- NaTi6O12 [C2/m]: r2SCAN bulk modulus 155 GPa